Calculated properties

a mean-field microkinetic model on rev-vdW-DF2 (worse than guessing on published processes) run on TiSi2 thermal ALD using Ti(C6H6)2 first, SiHCl3 second and H2 third, on the Si/Ti-terminated C54-TiSi2(131) substrate (a < b < c), doses: 10 Pa for 2 s then 100 Pa for 10 s then 100 Pa for 10 s, with 5 s purges (remark: this model missed its lab check; the model has no sink for the precursor's carbon, so any that stays limits growth; some by-products' volatility is assumed; whether it grows is reversed if a metal atom can join or leave the film with one halogen; by-products leave only because the model's crowding weakens their binding; self-limited growth) finished: net Si gain per ALD cycle at a substrate temperature of 400 °C = 0.43 atoms/nm², net Ti gain per ALD cycle at a substrate temperature of 400 °C = 0.23 atoms/nm²
DFT-PBEsol run on H/Pd(111) (single adatom) (remark: the same calculation in r2SCAN+rVV10 missed its lab check on barriers) finished: lowest hopping diffusion barrier = 0.168 eV
HSE06 ΔSCF on r2SCAN geometries run on bixbyite yttrium sesquioxide, substitutional Ca impurity at the Y site adjacent to a substitutional Ge impurity at the Y site, charge 0, on the Y site with 6 O at 2.25 to 2.33 Å, atom: Ca with 6 O at 2.27 to 2.62 Å, part of the defect (remark: such values missed their lab check, which had only other elements) finished: Ca 2p core-level binding energy shift relative to substitutional Ca on the Y site in charge state -1 = 0.50 eV
optB86b-vdW on r2SCAN geometries run on tungsten monocarbide in #187, Sc diffusion via vacancies, substitutional on the W site, paired with V_W (remark: not checked against measurements; activation energies built on it missed their lab check) finished: migration energy in the (001) plane = 3.86 eV, upper bound on the migration barrier for three-dimensional diffusion = 3.95 eV, highest saddle-point energy for solute jumps, relative to the most stable solute–vacancy pair = 1.48 eV
DFT-HSE06 run on monoclinic zirconium(IV) oxide, substitutional Zn impurity at the Zr site, charge -1, spin 1/2, about C1 symmetry, nucleus: Zn with 3 O at 2.00 to 2.05 Å, part of the defect, 2.6 Å from the atom with the most spin (remark: this charge is never the stable one) finished: zinc-67 nuclear quadrupole coupling constant (NQCC) = 22.6 MHz, asymmetry of the EFG tensor = 0.32, local spin population from Voronoi analysis = 0.004 electrons, l = 0 projected spin population in the atom's PAW sphere = -0.003 electrons, l = 1 component of the spin population in the atom's PAW sphere = -0.002 electrons, d-projected spin magnetization within the atom's PAW sphere = 0.008 electrons
r2SCAN on r2SCAN+rVV10 geometries run on bare β-Ga2O3(010), surface O atom (bonded to Ga, and to Si of the adsorbate; 0.3 Å above the adsorbate-free surface's top heavy atom) beside reacted SiHCl3 (split into Cl2HSi (on Ga and O) and Cl (on Ga)), coverage 0.73 per nm² (remark: the surface is metastable, as it has a lower form; other products may be lower) finished: ground-state Bader charge of O = -1.48 e, Q_Bader of O (final state, incl. core-hole charge) = -0.87 e
RPBE at r2SCAN's lattice run on α-aluminum(III) oxide, substitutional C impurity at the Al site adjacent to a substitutional La impurity at the Al site, charge -1, C1 symmetry, local vibrational mode: the 2nd highest of 2, an asymmetric O-C-O stretch (remark: its lab check passed, but had no case like this) finished: harmonic frequency ω = 1004 1/cm
HSE06 (partly with r2SCAN force constants) + T-matrix run on wurtzite BeO in P63mc, In on Be's site, charge -1 (remark: not checked against measurements; the defect's scattering is probably a little low; a charged defect's resonance can depend on the cell's size; from a small supercell, whose images affect the defect strongly) finished: lowest resonant phonon-scattering frequency, sharp or broad, from the scattering phase shifts = 3.3 THz
r2SCAN on HSE06 geometries run on aluminium nitride, substitutional Ge impurity at the Al site adjacent to a substitutional Ge impurity at the Al site, charge +1, spin 1/2, about Cs symmetry, nucleus: Ge with 4 N at 1.94 to 2.20 Å, part of the defect and with the most spin (remark: this charge is never the stable one; the isotropic part lacks core polarization) finished: isotropic ⁷³Ge hyperfine constant = -764 MHz, ⁷³Ge anisotropic hf coupling A_aniso (A∥ = A_iso + 2A_aniso) = -6.51 MHz
r2SCAN on r2SCAN+rVV10 geometries run on amorphous Si-O-C network in which 9% of the atoms are C and none are H (model stoichiometry Si42C10O64), reaction Si-C + HBr → Si-Br + H-C of one molecule with one Si-C bond, attack at Si bearing 2 O and 2 C, at one 1.88 Å bond selected for a low-energy TS, leaving C attached to 4 Si with its other bonds at 87°, 109° and 139° to this one (remark: barely checked against measurements; the glass is a bond-switching model; probably about 0.2 eV too low, to judge by coupled cluster on molecules) finished: relative TS energy ΔETS (w.r.t. the gas-phase reactant and guest-free glass) = 1.64 eV, activation barrier ΔE‡ referenced to the molecule's most stable precursor state at the bond = 1.81 eV
DFT-r2SCAN run on interphase-boundary diffusion of Ti along coincidence-matched Cu(111)/Ta-terminated WC-prototype TaN(0001), lattices matched 4:3 by surface cells, in-plane rotation 30°, TaN lattice strained to fit by -0.6% and -0.6% (remark: this method missed its lab check; an idealized interface) finished: migration barrier of the Ti_Cu–V_Cu complex in the [-101] direction = 0.66 eV, migration barrier of the Ti_Cu–V_Cu complex in the [1-21] direction = 0.66 eV
r2SCAN+rVV10 run on YF3(010) slab with one more YF3 unit, reaction Y* + 3 F* + CH4(g) → YF2(CH3)(g) + HF(g) at the added Y atom (originally bonded to 6 F), 1.66 nm² surface cell (remark: this method missed its lab check on which materials etch) finished: ΔE_rxn per atom removed (overall reaction) = 6.23 eV
DFT-PBEsol run on α-cristobalite SiO2(101) slab bearing 4.9 single silanols (≡Si-OH) per square nanometer of surface, band of the Si-O stretch of OH bonded to Hf and Si (one mode per cell) at the reacting site before the step O-HfBr3* + H2S → O-HfBr2(SH)* + HBr (earlier: HfBr4 binds at O-H and loses Br as HBr), cell area 1.6 nm² (remark: such values missed their lab check in r2SCAN+rVV10; less sure, as it couples to atoms that were held) finished: harmonic frequency ω = 804 1/cm
DFT-HSE06 run on zinc-blende Si0.5Ge0.5 in #216, substitutional Ag impurity at the Si site, an ordered alloy, charge -2, spin 1/2, about C1 symmetry, nucleus: Si with 4 Ge at 2.39 to 2.41 Å, 2.39 Å from the atom with the most spin finished: local spin population from Voronoi analysis = 0.037 electrons, l = 0 projected spin population in the atom's PAW sphere = 0.001 electrons, l = 1 component of the spin population in the atom's PAW sphere = 0.007 electrons, d-projected spin magnetization within the atom's PAW sphere = 0.003 electrons
r2SCAN-D4/SMD//B3LYP-D4 with no outer waters run on complex formation in water according to [VO(H2O)5]²⁺ + C6H5O7³⁻ = [VO(C6H5O7)(H2O)2]⁻ + 3 H2O, ligand, in any protonation state: citrate (remark: the same calculation in ωB97M-V/SMD missed its lab check; the method's mean absolute error on like measurements is 10.1 log units) finished: decadic logarithm of the complexation constant at 25 °C = 32.2
DFT-PBEsol run on Al5W in P6322, interstitial O next to a vacancy of Al, vacancy on the 2b Al site, in a hole beside the vacant site (remark: not checked against measurements) finished: E_f − E_f,min for O sites, Al-rich limit bounded by zero native defect formation energy = 1.77 eV, E_f − E_f,min for O sites, W-rich limit bounded by zero native defect formation energy = 1.28 eV, ΔEf relative to the most stable O site (midpoint chemical potentials) = 1.52 eV
optB88-vdW//rev-vdW-DF2 run on reaction Ir(C2H4)2(acac)* + O* → Ir(C2H4)2* + CH3C(O)2CHC(CH3)O* on Ir(111) precovered with 7.4 O per nm², 1.61 nm² cell, acac: acetylacetonate (remark: the same calculation in rev-vdW-DF2 missed its lab check on clean surfaces' barriers; only an estimate, as no saddle converged) finished: activation energy relative to the separately adsorbed reactants = 2.29 eV
r2SCAN+rVV10 run on Mn_4 supported on CH3-passivated Si(111), every top-layer Si atom capped by a single CH3, most stable flat-lying geometry (remark: its magnetic state differs between methods) finished: shortest Mn-Mn distance in the cluster = 2.68 Å, d_min to surface H = 2.76 Å, overall charge state of the cluster from Bader charge analysis = 0.12 e, μ_spin(cluster), Hirshfeld = 19.6 μ_B, cluster–substrate binding energy excluding the relaxation of the detached cluster (positive = bound) = 0.51 eV
r2SCAN+rVV10 with HSE06 band edges run on cadmium(II) telluride, substitutional P impurity at the Te site (remark: this method missed its lab check) finished: max. stable charge state q = 0.00 e, minimum stable charge state = -1 e
DFT-HSE06 run on interstitial O near the interface of amorphous Hf0.5Zr0.5O2 on amorphous SiO2, 4.0 Å into the amorphous Hf0.5Zr0.5O2 from interface 1, bonded to 3 Hf + 1 O at charge +2, bonded to 1 Hf + 1 Si at charge -2 (remark: one site in one model; includes a wider rearrangement of the stack; the defect moves or rebonds away from this site; not converged with the cell's size; its depth differs with its charge; this method missed its lab check) finished: ε(0/-2) − E_VBM, a-Hf0.5Zr0.5O2 = 1.49 eV, E_CBM(a-Hf0.5Zr0.5O2) − ε(0/-2) = 3.82 eV, ε(0/-2) − E_VBM, a-SiO2 = 2.25 eV, E_CBM(a-SiO2) − ε(0/-2) = 5.23 eV
ωB97M-V/C-PCM//B3LYP-D4 run on the aqueous oxidation of the Ge-Te bond of GeH2(OH)-TeGeH3 (a cluster model of GeTe) by H2O2, 3 further explicit waters, etchant at 1 mol/L, a second alternative to the lowest path found, multistep oxidation (remark: this method missed its lab check) finished: largest free energy barrier at 25 °C measured from the reactants or any preceding minimum = 123.1 kJ/mol
DFT-HSE06 run on orthorhombic perovskite lead(II) zirconate in #55, substitutional Ge impurity at the Zr site (remark: a charge may not be stable; the carriers may be the host's own; a further charge may be stable) finished: max. stable charge state q = 4 e
r2SCAN+rVV10 run on initially bare Co(0001), after adsorbing 28.5 H per nm², 0.63 nm² cell (remark: a lower structure may exist; from a provisional projection) finished: ICOHP_avg,before of retained Co–Co back bonds for surface Co that ends up bonded to 1 added H = -1.16 eV, mean ICOHP of the intact Co–Co back bonds after modification, for surface Co bonded to 1 added H = -1.08 eV
DFT-r2SCAN run on polar orthorhombic (Pca21) Hf0.5Zr0.5O2 with Sr on 6.25% of the cation sites and W on 6.25% of the cation sites, stress-free, one quasi-random Hf14Zr14Sr2W2O64 cell finished: direction-averaged clamped-strain static permittivity = 27.2, static dielectric constant along the long a axis at fixed strain = 22.2, static dielectric constant along b at fixed strain = 30.2, εcc(0) at fixed strain, c being the polar axis = 29.1